Compound	Space group	Case	Theory	Lowest optical phonon at the zone centre (negative if imaginary) [cm⁻¹]
Ba$_{2}$CuO$_{2}$F	R-3m	-	SevenNet-0 (machine-learned potential)	42.17
Li$_{2}$RhGa	F-43m	biaxial ε$_{∥}$ = -2.4%, (001) plane	PBEsol	182.6
Ti$_{3}$Ag$_{3}$Ir$_{2}$	R-3m	-	SevenNet-l3i5 (machine-learned potential)	-88.71
HfPt8	I4/mmm	-	PET-OMat-S (machine-learned potential)	91.88
NbMoCr$_{2}$C$_{2}$	Pm	-	SevenNet-l3i5 (machine-learned potential)	105.8
Co$_{7}$Ag	Fm-3m	-	PBEsol	91.73
Sr$_{2}$Sn$_{2}$Bi	Cmmm	-	MACE-MPA-0 (machine-learned potential)	28.33
AuAg$_{2}$In$_{4}$	C2/m	-	r2SCAN	43.75
Ga2In2As3Sb	P3m1	-	HSE06	38.91
Lu$_{4}$SbSe$_{3}$	I4/mmm	-	PBEsol	39.22
ZrMnPd$_{6}$	P4/mmm	-	LDA	108.5
Nb4Co3Ni	Amm2	-	PET-OMat-S (machine-learned potential)	-40.84
ScAu$_{4}$As$_{2}$	P4$_{2}$/mnm	-	MACE-MPA-0 (machine-learned potential)	-99.78
Be$_{2}$Zn$_{3}$Se$_{3}$Te$_{2}$	Cm	-	PET-OMAD-S+D3(BJ) (machine-learned potential)	51.36
CsNa$_{2}$As	Fm-3m	-	PET-OMat-S (machine-learned potential)	56.56
C$_{28}$H$_{22}$O$_{2}$S$_{4}$	P2$_{1}$/c	P = 3 GPa	r2SCAN+D3(BJ)	12.91